Task: estimate the optB88-vdW//rev-vdW-DF2 result for C₂H₅* on Rh(111) (1.01 nm² cell).
Answer: mean formation energy per adsorbate (1.0 per nm², against CH4(g) and H2(g)) 0.91 eV, mean formation energy per adsorbate (2.0 per nm², against CH4(g) and H2(g)) 0.90 eV, mean formation energy per adsorbate (3.0 per nm², against CH4(g) and H2(g)) 0.89 eV, mean formation energy per adsorbate (4.0 per nm², against CH4(g) and H2(g)) 0.88 eV, mean formation energy per adsorbate (5.0 per nm², against CH4(g) and H2(g)) 0.94 eV and mean formation energy per adsorbate (6.0 per nm², against CH4(g) and H2(g)) 1.06 eV

Q: What does rev-vdW-DF2 give for a layer of CH adsorbed on the silicon-terminated (021) face of ZrSi₂ (indexed with c < a < b) (0.92 nm² cell) (remark: not checked against measurements)?
A: The mean formation energy per adsorbate (1.1 per nm², against CH4(g) and H2(g)) is 0.69 eV, the mean formation energy per adsorbate (4.4 per nm², against CH4(g) and H2(g)) is 0.87 eV and the mean formation energy per adsorbate (6.6 per nm², against CH4(g) and H2(g)) is 1.15 eV.

Q: What does RPBE//rev-vdW-DF2 give for an adlayer of atomic Si on Si/Ti-terminated C54-TiSi2(131) (axes a < b < c) (1.11 nm² cell) (remark: not checked against measurements)?
A: The mean formation energy per adsorbate (17.2 per nm², against SiH4(g) and H2(g)) is 0.07 eV.

Q: What does rev-vdW-DF2 give for SiCl* on Ru(0001) (1.02 nm² cell)?
A: The mean formation energy per adsorbate (10.8 per nm², against SiH4(g), HCl(g) and H2(g)) is -2.20 eV.

Q: What does RPBE//rev-vdW-DF2 give for cyclopentadienyl on the Mo(110) surface (1.12 nm² cell) (remark: not checked against measurements)?
A: The mean formation energy per adsorbate (0.9 per nm², against CH4(g) and H2(g)) is 5.33 eV, the mean formation energy per adsorbate (1.8 per nm², against CH4(g) and H2(g)) is 5.36 eV, the mean formation energy per adsorbate (2.7 per nm², against CH4(g) and H2(g)) is 5.51 eV and the mean formation energy per adsorbate (3.6 per nm², against CH4(g) and H2(g)) is 5.74 eV.

Q: What does rev-vdW-DF2 give for the OH adsorbate layer on the mixed Ni–Si termination of NiSi(010) (axis convention b < a < c) (1.16 nm² cell) (remark: not checked against measurements; the surface itself rearranges; lies above a mixture of thinner and denser layers in rev-vdW-DF2)?
A: The mean formation energy per adsorbate (9.5 per nm², against H2O(g) and H2(g)) is -1.07 eV.

Q: What does rev-vdW-DF2 give for a layer of adsorbed SiF on Si-terminated TiSi(210) (lattice parameters b < c < a) (0.97 nm² cell) (remark: not checked against measurements; at best metastable in rev-vdW-DF2)?
A: The mean formation energy per adsorbate (14.4 per nm², against HF(g), SiH4(g) and H2(g)) is -1.12 eV.

Task: estimate the optB88-vdW//rev-vdW-DF2 result for an adlayer of Me-amd on Si-terminated NiSi2(111) (1.54 nm² cell, Me-amd: N,N'-dimethylacetamidinate) (remark: not checked against measurements).
Answer: mean formation energy per adsorbate (0.7 per nm², against CH4(g), NH3(g) and H2(g)) 2.87 eV, mean formation energy per adsorbate (1.3 per nm², against CH4(g), NH3(g) and H2(g)) 2.93 eV, mean formation energy per adsorbate (2.0 per nm², against CH4(g), NH3(g) and H2(g)) 2.99 eV, mean formation energy per adsorbate (2.6 per nm², against CH4(g), NH3(g) and H2(g)) 3.10 eV, mean formation energy per adsorbate (3.3 per nm², against CH4(g), NH3(g) and H2(g)) 3.27 eV and mean formation energy per adsorbate (3.9 per nm², against CH4(g), NH3(g) and H2(g)) 3.49 eV

Task: estimate the optB88-vdW//rev-vdW-DF2 result for an adlayer of dmap on Al/Ni-terminated NiAl(110) (1.64 nm² cell, dmap: 1-dimethylamino-2-propoxide) (remark: not checked against measurements; the surface itself rearranges; at best metastable in rev-vdW-DF2; a forced packing, past saturation).
Answer: mean formation energy per adsorbate (4.9 per nm², against CH4(g), H2O(g), NH3(g) and H2(g)) 3.95 eV

Q: What does r2SCAN+rVV10//rev-vdW-DF2 give for an adlayer of atomic C on Si-terminated NbSi2(10-12) (1.53 nm² cell) (remark: not checked against measurements; the surface itself rearranges; at best metastable in rev-vdW-DF2)?
A: The mean formation energy per adsorbate (5.9 per nm², against CH4(g) and H2(g)) is 2.32 eV and the mean formation energy per adsorbate (8.5 per nm², against CH4(g) and H2(g)) is 2.35 eV.

Q: What does r2SCAN+rVV10//rev-vdW-DF2 give for Ir(111) bearing an acac adlayer (1.03 nm² cell, acac: acetylacetonate) (remark: not checked against measurements; at best metastable in rev-vdW-DF2; a forced packing, past saturation)?
A: The mean formation energy per adsorbate (4.8 per nm², against CH4(g), H2O(g) and H2(g)) is 5.78 eV.

Task: estimate the rev-vdW-DF2 result for SiF on CsCl-type RuSi(110) with mixed Ru/Si termination (0.97 nm² cell) (remark: not checked against measurements; the surface itself rearranges; at best metastable in rev-vdW-DF2).
Answer: mean formation energy per adsorbate (14.4 per nm², against HF(g), SiH4(g) and H2(g)) -1.15 eV

Q: What does optB88-vdW//rev-vdW-DF2 give for an adlayer of atomic H on Si-terminated IrSi(011) (axes b < a < c) (1.57 nm² cell) (remark: not checked against measurements; the thin slab's top layer has slid)?
A: The mean formation energy per adsorbate (15.3 per nm², against H2(g)) is -0.36 eV.

Q: What does optB88-vdW//rev-vdW-DF2 give for CN adlayer on Si-terminated MnP-type RhSi(011) (b < a < c) (1.58 nm² cell) (remark: not checked against measurements; the surface itself rearranges; lies above a mixture of thinner and denser layers in rev-vdW-DF2)?
A: The mean formation energy per adsorbate (8.8 per nm², against CH4(g), NH3(g) and H2(g)) is 2.65 eV.

Q: What does optB88-vdW//rev-vdW-DF2 give for an adlayer of NH2 on N-terminated ε-TaN(10-11) (1.12 nm² cell) (remark: not checked against measurements; lies above a mixture of thinner and denser layers in rev-vdW-DF2)?
A: The mean formation energy per adsorbate (5.4 per nm², against NH3(g) and H2(g)) is -1.64 eV.

Q: What does r2SCAN+rVV10//rev-vdW-DF2 give for CH₃O adlayer on Si-terminated TaSi₂(101̄2) (1.53 nm² cell) (remark: not checked against measurements; the surface itself rearranges; may be far too high, as forms that rebuild the surface were set aside)?
A: The mean formation energy per adsorbate (11.8 per nm², against CH4(g), H2O(g) and H2(g)) is 0.49 eV, the mean formation energy per adsorbate (13.1 per nm², against CH4(g), H2O(g) and H2(g)) is 0.71 eV and the mean formation energy per adsorbate (13.8 per nm², against CH4(g), H2O(g) and H2(g)) is 1.00 eV.

Task: estimate the rev-vdW-DF2 result for atomic Co adlayer on Al/Co-terminated CoAl(110) (0.91 nm² cell) (remark: not checked against measurements; at best metastable in rev-vdW-DF2).
Answer: mean formation energy per adsorbate (19.7 per nm², against Co(s)) 0.40 eV

Q: What does optB88-vdW//rev-vdW-DF2 give for a layer of adsorbed SiH on Mo/Si-terminated tetragonal MoSi₂(110) (1.25 nm² cell) (remark: not checked against measurements; at best metastable in rev-vdW-DF2)?
A: The mean formation energy per adsorbate (11.2 per nm², against SiH4(g) and H2(g)) is -0.44 eV.

Q: What does RPBE//rev-vdW-DF2 give for CN adlayer on the Al-terminated θ-CuAl₂(001) surface (1.46 nm² cell) (remark: not checked against measurements; the surface itself rearranges; at best metastable in rev-vdW-DF2; lies above a mixture of thinner and denser layers in rev-vdW-DF2; may be far too high, as forms that rebuild the surface were set aside)?
A: The mean formation energy per adsorbate (11.6 per nm², against CH4(g), NH3(g) and H2(g)) is 3.22 eV.

Task: estimate the RPBE//rev-vdW-DF2 result for an adlayer of Cp on Si-terminated CoSi2(111) (1.49 nm² cell) (remark: not checked against measurements; a forced packing, past saturation).
Answer: mean formation energy per adsorbate (6.1 per nm², against CH4(g) and H2(g)) 8.27 eV

Q: What does r2SCAN+rVV10//rev-vdW-DF2 give for N(CH₃)₂ adlayer on Al-terminated RuAl(100) (1.07 nm² cell) (remark: not checked against measurements)?
A: The mean formation energy per adsorbate (6.5 per nm², against CH4(g), NH3(g) and H2(g)) is 1.92 eV.

Task: estimate the optB88-vdW//rev-vdW-DF2 result for adsorbed SiH on the Co/Si-terminated (100) surface of CoSi (1.17 nm² cell) (remark: not checked against measurements).
Answer: mean formation energy per adsorbate (0.9 per nm², against SiH4(g) and H2(g)) -0.30 eV, mean formation energy per adsorbate (2.6 per nm², against SiH4(g) and H2(g)) -0.58 eV, mean formation energy per adsorbate (5.1 per nm², against SiH4(g) and H2(g)) -0.58 eV, mean formation energy per adsorbate (7.7 per nm², against SiH4(g) and H2(g)) -0.56 eV, mean formation energy per adsorbate (10.2 per nm², against SiH4(g) and H2(g)) -0.50 eV and mean formation energy per adsorbate (12.8 per nm², against SiH4(g) and H2(g)) -0.35 eV

Q: What does optB88-vdW//rev-vdW-DF2 give for an adlayer of SiH3 on Cu(111) (0.9 nm² cell)?
A: The mean formation energy per adsorbate (7.8 per nm², against SiH4(g) and H2(g)) is -0.20 eV.

Q: What does r2SCAN+rVV10//rev-vdW-DF2 give for an adlayer of EtCp on Ni-terminated δ-Ni2Si(100) (axes b < a < c) (1.05 nm² cell) (remark: not checked against measurements)?
A: The mean formation energy per adsorbate (1.0 per nm², against CH4(g) and H2(g)) is 6.09 eV, the mean formation energy per adsorbate (1.9 per nm², against CH4(g) and H2(g)) is 6.18 eV, the mean formation energy per adsorbate (2.9 per nm², against CH4(g) and H2(g)) is 6.76 eV, the mean formation energy per adsorbate (3.8 per nm², against CH4(g) and H2(g)) is 7.16 eV and the mean formation energy per adsorbate (4.8 per nm², against CH4(g) and H2(g)) is 7.61 eV.

Q: What does rev-vdW-DF2 give for a layer of H adatoms on the Mo/N-terminated β-Mo₂N(001) surface (1.08 nm² cell) (remark: not checked against measurements)?
A: The mean formation energy per adsorbate (0.9 per nm², against H2(g)) is -0.47 eV, the mean formation energy per adsorbate (3.7 per nm², against H2(g)) is -0.45 eV, the mean formation energy per adsorbate (5.6 per nm², against H2(g)) is -0.41 eV, the mean formation energy per adsorbate (7.4 per nm², against H2(g)) is -0.40 eV, the mean formation energy per adsorbate (11.1 per nm², against H2(g)) is -0.35 eV and the mean formation energy per adsorbate (13.0 per nm², against H2(g)) is -0.29 eV.

Q: What does optB88-vdW//rev-vdW-DF2 give for Si adatom layer on Si-terminated Mo₃Si(110) (1.35 nm² cell) (remark: not checked against measurements)?
A: The mean formation energy per adsorbate (0.7 per nm², against SiH4(g) and H2(g)) is -0.39 eV, the mean formation energy per adsorbate (3.0 per nm², against SiH4(g) and H2(g)) is -0.37 eV, the mean formation energy per adsorbate (5.9 per nm², against SiH4(g) and H2(g)) is -0.33 eV, the mean formation energy per adsorbate (8.9 per nm², against SiH4(g) and H2(g)) is -0.22 eV, the mean formation energy per adsorbate (11.8 per nm², against SiH4(g) and H2(g)) is -0.14 eV and the mean formation energy per adsorbate (14.8 per nm², against SiH4(g) and H2(g)) is -0.07 eV.

Q: What does rev-vdW-DF2 give for SiCl* on Ni(111) (0.85 nm² cell) (remark: not checked against measurements; at best metastable in rev-vdW-DF2; a forced packing, past saturation)?
A: The mean formation energy per adsorbate (13.0 per nm², against SiH4(g), HCl(g) and H2(g)) is -1.02 eV.

Q: What does optB88-vdW//rev-vdW-DF2 give for CN* on Co(0001) (0.85 nm² cell) (remark: not checked against measurements)?
A: The mean formation energy per adsorbate (1.2 per nm², against CH4(g), NH3(g) and H2(g)) is 1.87 eV, the mean formation energy per adsorbate (2.4 per nm², against CH4(g), NH3(g) and H2(g)) is 1.87 eV, the mean formation energy per adsorbate (3.5 per nm², against CH4(g), NH3(g) and H2(g)) is 1.89 eV, the mean formation energy per adsorbate (4.7 per nm², against CH4(g), NH3(g) and H2(g)) is 1.94 eV, the mean formation energy per adsorbate (8.2 per nm², against CH4(g), NH3(g) and H2(g)) is 2.30 eV and the mean formation energy per adsorbate (9.4 per nm², against CH4(g), NH3(g) and H2(g)) is 2.47 eV.